With SCAN, we obtain for $\mathrm{Hf_{Ti}}^{×}$ in cubic HfTiCr$_{4}$ intermetallic (F$\bar{4}$3m) (24-atom host supercell, chemical potentials taken from the elemental phases) (remark: doubtful: it includes the strain energy of another functional's geometry) a formation enthalpy of 0.01 eV.

Calculations on a neutral Hg-on-Se antisite (site 5 of 7) in Cd5Hg2Se7 (P1) (28-atom cell, from the pure elements) with r2SCAN meta-GGA yield a formation enthalpy of 3.18 eV.

With OFR2, we obtain for $\mathrm{V_{Sc}}^{×}$ (14-fold site) in tetragonal Mg$_{5}$Sc$_{3}$ intermetallic (I4/mmm) (32-atom supercell, Mg-rich conditions) (remark: doubtful: it includes the strain energy of another functional's geometry) a formation enthalpy of 1.21 eV.

With MACE-MPA-0+D3(BJ) (machine-learned potential), we obtain for $\mathrm{V_{Cu}}^{×}$ in monoclinic KH$_{3}$Cu$_{2}$S$_{2}$O$_{10}$ (C2/m) (36-atom host supercell, chemical potentials taken from the elemental phases) a formation enthalpy of 2.20 eV.

With DFT-LDA, we obtain for $\mathrm{V_{Cd}}^{×}$ (next to 1 Se and 3 Te) in trigonal MgCd$_{3}$SeTe$_{3}$ (P3m1) (32-atom host supercell, chemical potentials taken from the elemental phases) (remark: doubtful: the cell isn't fully relaxed) a formation enthalpy of 2.44 eV.

With GGA-PBEsol, we obtain for $\mathrm{V_{Te}}^{×}$ (3-fold site) in triclinic Ca$_{2}$NiTe$_{4}$O$_{10}$Cl$_{2}$ (P$\bar{1}$) (38-atom host supercell, chemical potentials taken from the elemental phases) (remark: doubtful) a formation enthalpy of 5.04 eV.

With BLYP, we obtain for $\mathrm{V_{N}}^{×}$ in Z-phase NbCrN (24-atom host supercell, chemical potentials taken from the elemental phases) (remark: doubtful: it includes the strain energy of another functional's geometry) a formation enthalpy of 1.77 eV.

Calculations on $\mathrm{Ta_{Mo}}^{×}$ in tetragonal Ta$_{2}$Mo intermetallic (I4/mmm) (27-atom supercell, Ta-rich conditions) with GGA-PBEsol yield a formation enthalpy of 0.20 eV.

With SevenNet-0 (machine-learned potential), we obtain for $\mathrm{Fe_{Ga}}^{×}$ in tetragonal chromium iron gallium nitride Cr$_{2}$FeGaN (P4/mmm) (30-atom host supercell, chemical potentials taken from the elemental phases) a formation enthalpy of -0.08 eV.

With r²SCAN+rVV10, we obtain for $\mathrm{V_{Ta}}^{×}$ (6-fold site) in hexagonal tantalum indium boride Ta$_{3}$InB$_{2}$ (P6$_{3}$/mmc) (36-atom host supercell, chemical potentials taken from the elemental phases) (remark: doubtful: it includes the strain energy of another functional's geometry) a formation enthalpy of 7.93 eV.

Calculations on a neutral Cd interstitial in RaCd2P2 (I4/mmm) (25-atom cell, from the pure elements) with HSE06 hybrid DFT (remark: doubtful: it includes the strain energy of another functional's geometry) yield a formation enthalpy of 4.11 eV.

With vdW-DF3-opt2, we obtain for a neutral Te-on-Se antisite in a sheet of Te2As2Se (60-atom cell, from the pure elements) (remark: doubtful: it includes the strain energy of another functional's geometry) a formation enthalpy of 0.44 eV.